Within HSE06, La4Y2SnSiC2 in I4/mmm (remark: doubtful: the cell and its end members may not have kept one structure) is found to have an enthalpy of mixing ΔH_mix from the Fm-3m end members Y6SnSiC2 and La6SnSiC2 of 29.67 meV atom⁻¹.
La2Y4SnSiC2 in I4/mmm was studied in vdW-DF3-opt1 (remark: doubtful: the cell and its end members may not have kept one structure), where its enthalpy of mixing ΔH_mix from the Fm-3m end members Y6SnSiC2 and La6SnSiC2 equals 37.54 meV atom⁻¹.